First-principles data

| crystal | space group | case | functional | remark | result |
|---|---|---|---|---|---|
| In2Ga2As3Sb | Pm | +2% biaxial strain in the (001) plane | PBEsol+D3(BJ) | - | strain energy per atom 7.351 meV per atom; average in-plane stress (tensile positive) 2.292 GPa |
| La2Hg | P63/mmc | - | PET-OMAD-S (machine-learned potential) | doubtful: it relaxed to a cell whose proportions differ from the given one's by over 8% | average volume per atom 30 Å^3/atom |